Simulation summary

- Ru(0001) (clean), band of the C-H stretch of CH bonded to two C and Ru (4 modes per cell) at the reacting site after the step C5H5* → C5H4* + H* (earlier: Cp is adsorbed alone), 1.0 nm² supercell: rev-vdW-DF2 (remark: such values missed their lab check in r2SCAN+rVV10; the product may have lower forms) intensity-weighted mean harmonic frequency 3074 cm-1